DFT results

Crystal	Symmetry	Theory	Remark	Result
BiSb2	No. 8	r²SCAN+rVV10	-	interband part of Im ε(ω) at a photon energy of 0.5 eV 102; interband part of Im ε(ω) at a photon energy of 0.75 eV 73; interband part of Im ε(ω) at a photon energy of 1 eV 66; interband part of Im ε(ω) at a photon energy of 1.25 eV 63; interband part of Im ε(ω) at a photon energy of 1.5 eV 56; interband part of Im ε(ω) at a photon energy of 2 eV 50
G-phase V6Ni16Si7	-	DFT (r2SCAN)	-	number of 3d electrons per vanadium atom in filled states 3.9; band center ε_3d − EF of occupied V states -1.66 eV; number of 3d electrons per nickel atom in filled states 8.9; band center ε_3d − EF of occupied Ni states -2.47 eV; number of 3p electrons per silicon atom in filled states 3.2; band center ε_3p − EF of occupied Si states -4.71 eV
LiAuIn2Se4	No. 121	r²SCAN+rVV10	-	density-of-states mass of conduction electrons 0.12 m₀; electron effective density of states (Nc) at 300 K 1e+18 per cm³; energy distance from the lowest conduction band to the next 1.97 eV; hole effective mass mp* 0.76 m₀; valence band DOS mass 2.0 m₀; effective valence band density of states (300 K) 7.3e+19 per cm³
Cs3CaNp3S8	No. 166	hybrid DFT (HSE06)	-	theoretical smallest direct band-gap energy Eg,dir 0.88 eV
RhGeS3	No. 11	r²SCAN+rVV10	-	bulk modulus K 50 GPa
YAg2Te3	No. 12	r²SCAN+rVV10	-	average atomic basin volume of silver from Bader analysis 22.4 Å³; average atomic basin volume of yttrium from Bader analysis 16.0 Å³; average atomic basin volume of tellurium from Bader analysis 38.7 Å³
Hf2ZrRu	P4/mmm	DFT (r2SCAN)	-	mean interband ε″ (800–2500 nm) 33
Cs2NaHgF6	No. 225	DFT (r2SCAN)	-	cell volume per atom 18.1 Å3/atom
Zr2Ta3Rh	No. 194	DFT (r2SCAN)	-	zz component of the Zr electric-field-gradient tensor in its principal axis system -4.83 ×10²¹ V/m²; asymmetry parameter of the electric field gradient at Zr 0.00; Zr quadrupolar coupling constant CQ (absolute value) 20.6 MHz; highest Zr NQR frequency 6.17 MHz; zz component of the Ta electric-field-gradient tensor in its principal axis system -7.34 ×10²¹ V/m²; asymmetry parameter of the electric field gradient at Ta 0.81
Nb6VPt	No. 200	DFT (r2SCAN)	-	electronic density of states N(EF) with SO coupling 0.97 per eV per atom; atomisation energy per atom including spin-orbit effects 6.23 eV atom⁻¹
AlB2-type LuB2	No. 191	DFT (r2SCAN)	-	5d-projected local density of states at the Fermi level per eV per lutetium atom 0.50; 4f-projected local density of states at the Fermi level per eV per lutetium atom 0.011; 2p-projected local density of states at the Fermi level per eV per boron atom 0.13
Au2CuIn	I-4m2	DFT (r2SCAN)	-	average Au Bader charge -0.52 e; average Cu Bader charge 0.23 e; average In Bader charge 0.82 e
MgRu2Ge2	No. 127	DFT (r2SCAN)	metallic, and in good metals electrons carry most of the heat	ratio of bulk modulus to shear modulus 3.10; longitudinal speed of sound 5.50 km s⁻¹; sound velocity vT (shear mode) 2.61 km s⁻¹; Debye sound velocity vD 2.94 km s⁻¹; θD 356 K; κL,min 0.99 W m⁻¹ K⁻¹
ZrTa3Ni2	No. 42	DFT (r2SCAN)	-	interband part of Im ε(ω) at a photon energy of 0.5 eV 89; interband part of Im ε(ω) at a photon energy of 0.75 eV 72; interband part of Im ε(ω) at a photon energy of 1 eV 54; interband part of Im ε(ω) at a photon energy of 1.25 eV 45; interband part of Im ε(ω) at a photon energy of 1.5 eV 36; interband part of Im ε(ω) at a photon energy of 2 eV 26
CaY2ScCo	P4/mmm	DFT (r2SCAN)	-	ΔEf 0.03 eV atom⁻¹
Sr6Bi3P	No. 14	r²SCAN+rVV10	-	theoretical band-gap energy 0.76 eV